{"formula": "trigonal Ba6AuP", "sg": "P-31c", "xc": "r2SCAN", "total spin moment M_spin with spin–orbit coupling (SOC) [μB per formula unit]": 0.20}
{"formula": "monoclinic Tl2MgV3F12", "sg": "C2/m", "xc": "r2SCAN+U", "total spin moment M_spin with spin–orbit coupling (SOC) [μB per formula unit]": 7.00}
{"formula": "tetragonal Sc4Ir3Al", "sg": "P4/mmm", "xc": "r2SCAN", "total spin moment M_spin with spin–orbit coupling (SOC) [μB per formula unit]": 0.18}
{"formula": "tetragonal WNi6Cu", "sg": "P4/mmm", "xc": "r2SCAN", "total spin moment M_spin with spin–orbit coupling (SOC) [μB per formula unit]": 0.38}